{"compound": "Nb5Ir7", "space_group": "Pmm2, #25", "method": "DFT (r2SCAN)", "rigidity modulus [GPa]": 104, "elastic modulus [GPa]": 277}
{"compound": "Sc2TiO5", "space_group": "Cmc21, #36", "method": "r²SCAN+U", "rigidity modulus [GPa]": 72, "elastic modulus [GPa]": 189}
{"compound": "V2Pt3", "space_group": "Immm, #71", "method": "DFT (r2SCAN)", "rigidity modulus [GPa]": 118, "elastic modulus [GPa]": 302}
{"compound": "CoHF3", "space_group": "Pnma", "method": "r²SCAN+U", "rigidity modulus [GPa]": 7, "elastic modulus [GPa]": 19}